Computed values

## ordered MnAl₀.₅In₀.₅ (space group P4/mmm, No. 123)
r2SCAN results
longitudinal wave velocity of the polycrystalline aggregate: 4.926 km s⁻¹
transverse acoustic velocity vT in polycrystalline form: 2.952 km s⁻¹
Debye temperature from elastic constants: 384.8 K

## Fe₃CoMn₂ (space group C2/m, No. 12)
PBEsol results
remark: doubtful
longitudinal wave velocity of the polycrystalline aggregate: 6.696 km s⁻¹
transverse acoustic velocity vT in polycrystalline form: 4.060 km s⁻¹
Debye temperature from elastic constants: 612.9 K

## KNbN₂ (space group Fd3̄m, No. 227)
PET-MAD-S 1.6+D3(BJ) (machine-learned potential) results
longitudinal wave velocity of the polycrystalline aggregate: 6.547 km s⁻¹
transverse acoustic velocity vT in polycrystalline form: 2.911 km s⁻¹
Debye temperature from elastic constants: 351.8 K

## L12 LuPd₃
PET-OMAD-S (machine-learned potential) results
longitudinal wave velocity of the polycrystalline aggregate: 4.452 km s⁻¹
transverse acoustic velocity vT in polycrystalline form: 2.398 km s⁻¹
Debye temperature from elastic constants: 314.4 K

## AuSbAs (space group P2₁3, No. 198), lattice fixed to that of AuBiAs
PET-OMAD-S (machine-learned potential) results
longitudinal wave velocity of the polycrystalline aggregate: 3.325 km s⁻¹
transverse acoustic velocity vT in polycrystalline form: 1.643 km s⁻¹
Debye temperature from elastic constants: 191.7 K

## IrPd₇ (space group Fm3̄m, No. 225)
SevenNet-l3i5 (machine-learned potential) results
longitudinal wave velocity of the polycrystalline aggregate: 4.595 km s⁻¹
transverse acoustic velocity vT in polycrystalline form: 2.179 km s⁻¹
Debye temperature from elastic constants: 294.1 K

## Zr₁₂In₂SnBi (space group Fm3̄, No. 202)
PET-MAD-S 1.6 (machine-learned potential) results
longitudinal wave velocity of the polycrystalline aggregate: 4.552 km s⁻¹
transverse acoustic velocity vT in polycrystalline form: 2.499 km s⁻¹
Debye temperature from elastic constants: 292.8 K

## YCuS2 (space group P3m1)
PBEsol results
longitudinal wave velocity of the polycrystalline aggregate: 5.436 km s⁻¹
transverse acoustic velocity vT in polycrystalline form: 2.867 km s⁻¹
Debye temperature from elastic constants: 354.6 K

## Pb₂NbIrO₆ (space group Fm3̄m, No. 225), lattice fixed to that of Ba₂NbIrO₆
SevenNet-l3i5 (machine-learned potential) results
longitudinal wave velocity of the polycrystalline aggregate: 5.105 km s⁻¹
transverse acoustic velocity vT in polycrystalline form: 2.457 km s⁻¹
Debye temperature from elastic constants: 342.2 K

## Pd₇Ag (space group Fm3̄m, No. 225)
PET-OMAD-S (machine-learned potential) results
longitudinal wave velocity of the polycrystalline aggregate: 4.450 km s⁻¹
transverse acoustic velocity vT in polycrystalline form: 1.796 km s⁻¹
Debye temperature from elastic constants: 247.0 K

## Ti₃MnPt₁₂ (space group Im3̄m, No. 229)
MACE-MPA-0 (machine-learned potential) results
longitudinal wave velocity of the polycrystalline aggregate: 4.733 km s⁻¹
transverse acoustic velocity vT in polycrystalline form: 2.481 km s⁻¹
Debye temperature from elastic constants: 332.6 K

## Mo6RhPd (space group Pm-3)
MACE-MPA-0 (machine-learned potential) results
longitudinal wave velocity of the polycrystalline aggregate: 5.886 km s⁻¹
transverse acoustic velocity vT in polycrystalline form: 2.705 km s⁻¹
Debye temperature from elastic constants: 363.6 K